Computed values

Crystal, Symmetry, Method, Remark, Alloy formation enthalpy from the P4mm parent compounds PbHfO3 and PbZrO3 [meV per atom]
Pb4Hf3ZrO12, I4mm, DFT (PBEsol), doubtful: the cell and its end members may not have kept one structure, 0.577